DFT results

r2SCAN gives Tm2TeO6 (201) in No. 136 a surface energy σ of 1.53 J/m².